Calculated properties

trigonal K2NbCl6 in #164 | OFR2 (remark: doubtful: it includes the strain energy of another functional's geometry) | energy of formation -1.7 eV per atom [experimental value: K2NbCl6 (Fm-3m): formation enthalpy = -1594 kJ/mol]
WZ AlAs | r2SCAN | energy of formation -0.6 eV per atom [experimental value: AlAs (F-43m): formation enthalpy = -27.8 kcal/mol (298 K)]
Sr2ZnNAs in P21/m | PET-MAD-S 1.6 (machine-learned potential) | energy of formation -1.0 eV per atom
trigonal Ge2Te3 in #162 | SevenNet-0 (machine-learned potential) (remark: doubtful: it includes the strain energy of another functional's geometry) | energy of formation -0.1 eV per atom
tetragonal ZrPt2Si2 in #129 | r2SCAN | energy of formation -1.0 eV per atom
monoclinic ordered Hg0.25Zn0.75Se in #8 | r2SCAN | energy of formation -0.7 eV per atom
orthorhombic ordered In0.4Al0.6Sb in #44 | PET-MAD-S 1.6 (machine-learned potential) | energy of formation -0.2 eV per atom
monoclinic Mn2Pd3Au6 in #12 | optPBE-vdW (remark: doubtful: it includes the strain energy of another functional's geometry) | energy of formation -0.1 eV per atom
cubic Li4Y3LuPt4Ge4 in #215 | vdW-DF2 (remark: doubtful: it includes the strain energy of another functional's geometry) | energy of formation -0.7 eV per atom
tetragonal VPt8 in #139 | HSE06 | energy of formation -0.3 eV per atom
AgZn2GaS4 in I-42m | r²SCAN+D4 (remark: doubtful: it includes the strain energy of another functional's geometry) | energy of formation -0.9 eV per atom
SrPdIn2Ga2 in Cmc21 | PET-OMat-S (machine-learned potential) | energy of formation -0.4 eV per atom